Simulation summary

HSE gives InCd2AsS2 (No. 36) a formation enthalpy of -0.58 eV per atom.
r2SCAN+rVV10 predicts that MgCa3Te4 (No. 221) has a formation enthalpy of -1.66 eV per atom.